Simulation summary

Compound	Symmetry	Case	Theory	Result
Zn$_{3}$CoS$_{4}$	P-43m, No. 215	temperature: 300	Boltzmann equation in r2SCAN+rVV10	⟨Γ/ω⟩ (phonon BTE, r2SCAN, 300 K) 1.42 %; coherence fraction κ$_{C}$/(κ$_{P}$ + κ$_{C}$) at 300 K from r2SCAN BTE calculations 0.72 %
ScTa$_{3}$S$_{6}$	P6$_{3}$/mcm, No. 193	temperature: 300	Boltzmann equation in r2SCAN	⟨Γ/ω⟩ (phonon BTE, r2SCAN, 300 K) 0.41 %; coherence fraction κ$_{C}$/(κ$_{P}$ + κ$_{C}$) at 300 K from r2SCAN BTE calculations 0.60 %
KCaVO4	P21/c	temperature: 300	Boltzmann equation in r2SCAN	⟨Γ/ω⟩ (phonon BTE, r2SCAN, 300 K) 30.02 %
lutetium monochloride	P-6m2, No. 187	temperature: 300	Boltzmann equation in r2SCAN	⟨Γ/ω⟩ (phonon BTE, r2SCAN, 300 K) 4.14 %; coherence fraction κ$_{C}$/(κ$_{P}$ + κ$_{C}$) at 300 K from r2SCAN BTE calculations 1.06 %
tetragonal TlInSe2	I4/mcm	temperature: 300	Boltzmann equation in r2SCAN	⟨Γ/ω⟩ (phonon BTE, r2SCAN, 300 K) 13.76 %
CsNaGa$_{2}$Sb$_{8}$	Pmn2$_{1}$, No. 31	temperature: 300	Boltzmann equation in r2SCAN+rVV10	⟨Γ/ω⟩ (phonon BTE, r2SCAN, 300 K) 10.68 %
Mn$_{3}$VS$_{4}$	Pm-3m, No. 221	temperature: 300	Boltzmann equation in r2SCAN+rVV10	⟨Γ/ω⟩ (phonon BTE, r2SCAN, 300 K) 2.80 %; coherence fraction κ$_{C}$/(κ$_{P}$ + κ$_{C}$) at 300 K from r2SCAN BTE calculations 3.00 %
AuGaTe$_{2}$	Ibam, No. 72	temperature: 300	Boltzmann equation in r2SCAN+rVV10	⟨Γ/ω⟩ (phonon BTE, r2SCAN, 300 K) 9.34 %